[HSE06] BN in F-43m, Fe on B's site, charge -1, spin 2, about D2d symmetry, nucleus: N with 4 B at 1.54 to 1.57 Å, 3.98 Å from the atom with the most spin, mean of 4 alike: net p spin on the atom (in its PAW sphere) = 0.005 electrons
[HSE06] monoclinic ZrO2 in P21/c, Ge on Zr's site next to N on O's site, charge 0, spin 1/2, on the O site with 3 Zr at a mean 2.09 Å, about C1 symmetry, nucleus: N with 1 Ge at 1.93 Å and 2 Zr at 2.25 to 2.28 Å, part of the defect and with the most spin (remark: this charge is never the stable one): net p spin on the atom (in its PAW sphere) = 0.552 electrons
[HSE06] wurtzite AlN, defect pair of oxygen incorporated on the nitrogen sublattice and zirconium incorporated on the aluminum sublattice (O_N–Zr_Al), charge +1, spin 1/2, about Cs symmetry, nucleus: O with 3 Al at 1.88 to 1.92 Å and 1 Zr at 2.20 Å, part of the defect, 2.2 Å from the atom with the most spin: net p spin on the atom (in its PAW sphere) = 0.016 electrons
[HSE06] rutile SnO2 in P42/mnm, In on Sn's site next to In on Sn's site, charge +1, spin 3/2, about C1 symmetry, nucleus: O with 2 Sn at 2.16 to 2.18 Å and 1 In at 2.30 Å, 3.37 Å from the atom with the most spin (remark: a lower, rearranged state exists; a state with opposed spins is lower; the ground state is unsure): net p spin on the atom (in its PAW sphere) = 0.716 electrons
[HSE06] MgO in Fm-3m, N on O's site next to a vacancy of Mg, charge +1, spin 1, about Cs symmetry, nucleus: O with 5 Mg at 2.00 to 2.07 Å, 2.97 Å from the atom with the most spin: net p spin on the atom (in its PAW sphere) = 0.011 electrons
[HSE06] cubic Y2O3 in Ia-3, no. 206, defect pair of silicon incorporated on the yttrium sublattice and a missing oxygen atom (Si_Y–V_O), charge +2, spin 1/2, on the Y site with 6 O at a mean 2.28 Å, about C1 symmetry, nucleus: O with 4 Y at 2.20 to 2.36 Å, 6.06 Å from the atom with the most spin: net p spin on the atom (in its PAW sphere) = 0.006 electrons
[HSE06] tetragonal TiSrO3, defect pair of magnesium incorporated on the titanium sublattice and the hydrogen interstitial (Mg_Ti–H_i), charge 0, spin 1/2, about C1 symmetry, nucleus: O with 1 H at 1.82 Å, 1 Ti at 1.86 Å, 1 Mg at 2.07 Å and 3 Sr at 2.71 to 2.92 Å, 2.76 Å from the atom with the most spin (remark: this charge is never the stable one; some of the distortion may be the host's own): net p spin on the atom (in its PAW sphere) = 0.044 electrons
[HSE06] ordered Hf0.5Zr0.5O2 in Pc, no. 7, defect pair of tungsten incorporated on the hafnium sublattice and a missing hafnium atom (W_Hf–V_Hf), polar orthorhombic phase, Hf and Zr in alternate (001) planes, charge -1, spin 1/2, about C1 symmetry, nucleus: O with 1 Hf at 2.12 Å, 1 Zr at 2.15 Å and 1 O at 2.23 Å, with the most spin (remark: this charge is never the stable one): net p spin on the atom (in its PAW sphere) = 0.678 electrons